gaseous MoH2Cl2⁺, quartet, rearranged, cation of: dichlorodihydridomolybdenum by PBE0-D3(BJ)//ωB97X-D3(BJ) (remark: a ground state's spin is unsure) → electronic energy difference E(doublet) − E(quartet) 0.13 eV
interstitial C at the asymmetric 31° grain boundary (-5 -3 4)/(-3 2 1) in θ-CuAl2, site ranked 68 of 95 from the most stable by a learned potential, 0.91 solute atoms per nm² by r2SCAN + Landauer transport (remark: this method missed its lab check on pure metals' clean boundaries; it moved off that site as it relaxed) → solute contribution to the specific grain boundary resistance 0.113 fΩ m², specific resistance (resistance × area) 1.11 fΩ m², average electron reflection coefficient, incident from the (-5 -3 4) grain 52.0 %, average electron reflection coefficient, incident from the (-3 2 1) grain 50.5 %, area-normalized Landauer conductance 0.4614 ×10¹⁵ S/m²
Hf0.5Zr0.5O2 (polar orthorhombic Pca2₁) doped with Y on 6.25% of the cation sublattice and charge-balanced by vacancies on 1.56% of O sites, (001) layer under equibiaxial strain of -1%, one Hf15Zr15Y2O63 special quasi-random cell, domain-wall-free polarization reversal through the tetragonal phase by LDA (remark: the same calculation in r2SCAN+rVV10 missed its lab check; real films switch at far lower fields) → homogeneous-switching coercive field from the path's steepest slope, forward 9.2 MV/cm, intrinsic coercive field for backward switching, from the steepest slope of the energy path 6.7 MV/cm
Zn substituting for Ta in amorphous TaC, averaged over sites by r²SCAN (remark: a learned potential made the glass) → Bader charge of Zn 0.61 e, Bader region volume of the Zn atom 12.2 Å3, magnetic moment of Zn 0.0 μ_B, nearest-neighbor distance of Zn 2.13 Å
Σ51 (551)[1-10] symmetric tilt grain boundary in rock-salt TiC by r²SCAN (remark: not checked against measurements) → separation energy per unit area with respect to the crystal's relaxed free surfaces 6.67 J/m2, bulk cleavage energy on the grain boundary planes 8.52 J/m2
surface reaction Ir(CH2CHCH2)(CH2CHCH)_ads → Ir(CH2CHCH2)_ads + CH2CHCH_ads over Ir(111) by r2SCAN+rVV10//rev-vdW-DF2 (remark: this method puts whole depositions too far uphill) → reaction energy with each species adsorbed separately 0.10 eV
α-Al2O3, O monovacancy neighboring a Ge-on-Al substitution, charge 0, spin 1/2, about C1 symmetry, nucleus: O with 3 Al at 1.81 to 1.92 Å, 2.31 Å from the atom with the most spin by HSE → Fermi contact hyperfine coupling a_iso of ¹⁷O -32.9 MHz, anisotropic ¹⁷O hyperfine coupling constant b (A∥ = a + 2b) -6.36 MHz, electric quadrupole interaction constant eQV_zz/h of O-17 2.72 MHz, asymmetry parameter η 0.78, Voronoi atomic spin population ρ 0.041 electrons, PAW-sphere s spin population of the atom 0.004 electrons
gas-phase dissociation AlMe2(SH) → AlMe2 + SH by ωB97M-V//ωB97X-D3(BJ) (remark: not checked against measurements) → bond dissociation energy at 0 K 4.28 eV
slab model of the monoclinic HfO2 (-111) surface (P21/c, free-standing, 3 cation layers), H2O coverage of 4 per 44 Å² on each side by r2SCAN+rVV10 (remark: not checked against measurements; some molecules are loosely bound and turn easily; sensitive to the arrangement of H) → interplanar spacing of cation planes 1 and 2, indexed from the surface with the higher vacuum energy level 3.130 Å, interplanar spacing of cation planes 2 and 3, indexed from the surface with the higher vacuum energy level 3.132 Å
trigonal RhGe4 [P3121], crystal structure from r2SCAN by r2SCAN + spin-orbit coupling + Boltzmann transport with a constant mean free path (remark: not checked against measurements) → orbital magnetoresistance with the field perpendicular to the current (three-axis average, field × mean free path = 100 T nm) 2.0 %, orbital magnetoresistance with the field perpendicular to the current (three-axis average, field × mean free path = 1000 T nm) 77 %, relative resistivity change from orbital motion in a longitudinal magnetic field, averaged over three axes at Bℓ = 100 T nm 1.3 %, relative resistivity change from orbital motion in a longitudinal magnetic field, averaged over three axes at Bℓ = 1000 T nm 44 %
zinc-blende AlP [F-43m], Sb-on-P substitution, 1 × 10²⁰ neutral defects per cubic centimeter by PBEsol (partly with r2SCAN force constants) + T-matrix and Boltzmann transport (remark: the same calculation in r2SCAN missed its lab check) → relative lowering of the 300 K lattice thermal conductivity 54 %, increase in inverse thermal conductivity at 300 K 14 m K/kW
gas-phase reaction InHF2 → InF2 + H by PBE0-D3(BJ) → In-L bond length in the reactant (L = leaving ligand, bound through H) 1.682 Å, total Wiberg-Mayer bond index to the leaving ligand 0.91, relaxed bond force constant k_relaxed for the bond that dissociates 217 N/m, net Bader charge on the leaving group in the reactant -0.24 e, non-ZPE-corrected dissociation energy to fragments in their unrelaxed geometries 290 kJ/mol